Simulation summary

[r²SCAN+rVV10] Ba2 I1 K1 O6 [R-3, No. 148], neutral O vacancy (V_O), simulation box of 30 atoms: theoretical widest band gap in the vicinity of the Fermi level = 2.719 eV, theoretical energy gap between occupied and unoccupied states = 2.719 eV